trigonal ScInN2 (space group P3m1), -3% isotropic strain within the (0001) plane | DFT (LDA) | V/N: 14 Å^3/atom